compound & system & theory & highest occupied level of the slab relative to the vacuum level before reaction [eV] & position of the slab's lowest empty level prior to reaction, with the vacuum level set to zero [eV] & highest occupied orbital energy ε_HOMO of the slab relative to E_vac (post-step, any volatile product removed) [eV] & vacuum-aligned lowest unoccupied level of the product slab, free of gaseous products [eV] \\
\hline
α-quartz SiO2(10-10) with 7.6 vicinal silanols per nm² & etch step (*O)2SiF2 + HF(g) + NH3(g) → (*O)SiF3 + *OH + NH3(g) (HF breaking the Si-O back bond, with NH3 as the proton's relay; once the site has reacted with 1 HF), 1.31 nm² cell & r2SCAN+rVV10 & -8.29 & -2.09 & -8.13 & -1.91 \\